## amorphous InGaZnO4 (cooled at 270 K/ps), O atom (bonded to 1 In and 2 Ga at 1.82 to 2.09 Å), defect-free, quenched sample 1
HSE06 on r2SCAN geometries results
remark: such values missed their lab check; a learned potential made the glass
NQCC C_Q for ¹⁷O: 4.96 MHz

## reaction in water in which HO<sub>2</sub>⁻ oxidizes the Ge-H bond of Ge(SiH<sub>3</sub>)F<sub>2</sub>-H (a molecular model of SiGe), stepwise oxidative pathway, 1 M etchant, 3 added explicit waters
r2SCAN-D4/SMD//B3LYP-D4 results
remark: this method missed its lab check; ωB97M-V's barriers for Ge and SiGe are far above those from measured etch rates
largest free energy barrier at 25 °C measured from the reactants or any preceding on- or off-pathway minimum: 73.5 kJ mol⁻¹
log10 k (Eyring, per bond, k in s⁻¹, 25 °C, 1 M etchant): -0.1

## amorphous In-Ga-Zn-O (In:Ga:Zn = 5:1:3), In atom (bonded to 6 O; to 5 O without the defect; 3.76 Å from the defect) at an O vacancy (charge 0; the missing O was bonded to 2 In and 1 Zn; nearest metals In at 1.4 Å, In at 2.1 Å, Zn at 2.2 Å, In at 3.2 Å and Zn at 3.3 Å)
r²SCAN results
remark: not checked against measurements; a learned potential made the glass; with the core hole its sign may differ
initial-state In 1s binding energy relative to the average for indium in the defect-free film: -0.06 eV
In 1s BE shift (initial state only, same atom, defective minus pristine): -0.12 eV

## Sn_Zn with added H near the a-Al<sub>2</sub>O<sub>3</sub>/a-InGaZn<sub>4</sub>O<sub>7</sub> interface, depth in a-InGaZn<sub>4</sub>O<sub>7</sub> = 0.3 Å, relative to interface 1
r²SCAN results
remark: one site in one model; its depth differs with its charge; not checked against measurements
binding energy relative to interstitial H 6.9 Å into amorphous InGaZn<sub>4</sub>O<sub>7</sub>, bound positive, Fermi level at the amorphous InGaZn<sub>4</sub>O<sub>7</sub> valence band edge: -0.53 eV
hydrogen binding energy with respect to interstitial H 6.9 Å into amorphous InGaZn<sub>4</sub>O<sub>7</sub> (positive = bound), Fermi level in the middle of the amorphous InGaZn<sub>4</sub>O<sub>7</sub> band gap: -0.53 eV

## antipolar orthorhombic (Pbca) ZrO2 with Ca on 3.12% of the cation sites and compensating vacancies on 1.56% of the O sites, clamped to the polar phase's (001) plane at +3% biaxial strain, in its own lowest orientation, one quasi-random Zr31CaO63 cell
r2SCAN+rVV10 results
remark: not checked against measurements
shortest lattice parameter of the pseudocubic cell: 4.919 Å
intermediate edge length of the pseudocubic cell: 5.217 Å
longest pseudocubic lattice constant: 5.431 Å

## the Σ67 (337)[1-10] symmetric tilt grain boundary in diamond-cubic Si
r²SCAN results
remark: from thin grains and few k-points, so it can be tenths of an eV off; a lower structure may exist; may depend on the cell's size
highest occupied level relative to the bulk valence band maximum: -0.15 eV
E<sub>LUL</sub> − E<sub>CBM</sub>,bulk: 0.02 eV

## cubic Mo [Im-3m], substitutional Y on the Mo site at the maximum of the generalized stacking fault energy (GSFE) curve for 1/2[11-1] slip on the (112) plane
r²SCAN results
remark: not checked against measurements
E<sub>seg</sub> at the site nearest the fault plane, negative for binding: -0.996 eV

## lone ruthenium adatom on suspended monolayer 1H-WS<sub>2</sub> with one oxygen dopant replacing an S atom of the upper face
r2SCAN+rVV10 results
remark: this method missed its lab check
adsorption energy at the most stable site, relative to the isolated atom (positive = bound): 2.53 eV
relative energy of the permeation transition state (reference: isolated atom): 1.30 eV
ΔE at the most stable site vs. bulk Ru: 4.14 eV
transition-state energy for passing through the sheet, relative to bulk Ru: 7.97 eV
ΔE at the most stable site, relative to an adatom on the defect-free sheet: 0.00 eV
transition-state energy for passing through the sheet, relative to an adatom on the pristine sheet: 3.82 eV

## cyclo[C(C(C)(CH<sub>3</sub>))CCC(CH)CHCH]* + O* → cyclo[C(C(C)(CH<sub>3</sub>))CCC(C)CHCH]* + OH* on Ru(0001)
rev-vdW-DF2 results
remark: this method missed its lab check
activation energy E<sub>a</sub> (reference: reactants adsorbed separately): 1.74 eV

## the aqueous cleavage of the Si-Ge bond of SiF3-GeH3 (a cluster model of SiGe) by OH⁻, 3 further explicit waters, etchant at 1 mol/L, associative path
LC-ωPBE-D3(BJ)/SMD//B3LYP-D4 results
remark: this method missed its lab check; ωB97M-V's barriers for Ge and SiGe are far above those from measured etch rates
Gibbs free energy barrier at 25 °C (largest rise from the reactants or any preceding minimum): 75.0 kJ mol⁻¹
log10 k (Eyring, per bond, k in s⁻¹, 25 °C, 1 M etchant): -0.4

## otherwise H-covered Si(001) with a (2×1) reconstruction, reaction SiH2CH3* + H* → SiH2* + CH4(g) (elimination from an adsorbed fragment; the group's CH3 leaves with the other site's H) at neighbouring atoms of two dimers in one row (Ge-SiH2CH3 and Ge-H), periodic surface cell, 2.36 nm²
ωB97M-V//r2SCAN+rVV10 with a CCSD(T) cluster correction results
remark: not checked against measurements
activation barrier: 2.79 eV

## Mo(CH<sub>3</sub>NCH<sub>2</sub>)* → Mo* + CH<sub>3</sub>NCH<sub>2</sub>* step on silicon-terminated tetragonal MoSi<sub>2</sub>(112)
rev-vdW-DF2 results
remark: this method puts whole depositions too far uphill
Δ<sub>r</sub>E for separately adsorbed species: 0.83 eV

## one Ti adatom on free-standing monolayer h-BN with a Stone-Wales defect, saddle-point geometry for through-sheet diffusion
r2SCAN+rVV10 results
remark: the atom heals the defect
signed height from the midplane of the layer, positive above: -1.94 Å
atoms-in-molecules (AIM) charge on Ti: 0.52 e
Hirshfeld spin moment of Ti: 3.02 μB
total magnetisation: 4 μB
shortest titanium–boron distance: 2.28 Å
shortest titanium–nitrogen distance: 2.32 Å

## Al(iPr-amd)Cl2* dissociation on Al/Ni-terminated NiAl(110) (forming AlCl2* + iPr-amd*), iPr-amd: N,N'-diisopropylacetamidinate
harmonic transition-state theory on RPBE//rev-vdW-DF2 results
300 °C reverse rate constant per site at unit coverages, log10(k/s⁻¹): 7.6
common logarithm of the reaction probability per molecule striking the surface from the gas at 300 °C: -20.3

## FeB-type TiSi [Pnma]
r2SCAN with spin–orbit coupling results
remark: not checked against measurements
S<sub>F</sub>, summed over both spins: 9.71 Å⁻²
average Fermi velocity: 3.90 ×10⁵ m/s
Fermi-level DOS per atom: 0.236 states/(eV atom)

## loss of the acetylacetonate ligand from Al(CH<sub>3</sub>CH(CH<sub>2</sub>)CH<sub>3</sub>)(acac)* to give Al(CH<sub>3</sub>CH(CH<sub>2</sub>)CH<sub>3</sub>)* and acac* on Al/Ir-terminated IrAl(110), acac: acetylacetonate
harmonic transition-state theory on rev-vdW-DF2 results
remark: this method missed its lab check on barriers; the saddle has no imaginary mode on a rigid slab; the surface itself rearranges
200 °C forward rate constant, log10(k/s⁻¹): -1.5
300 °C forward rate constant, log10(k/s⁻¹): 1.1
400 °C forward rate constant, log10(k/s⁻¹): 2.9
300 °C reverse rate constant per site at unit coverages, log10(k/s⁻¹): 7.6